| Formula | Case | Method | Harmonic wavenumber [cm-1] |
|---|---|---|---|
| hexagonal gallium(III) nitride | nitrogen self-interstitial next to phosphorus incorporated on the nitrogen sublattice, charge 0, Cs symmetry, local vibrational mode: the 2nd highest of 4 | HSE06 at r2SCAN's lattice | 800 |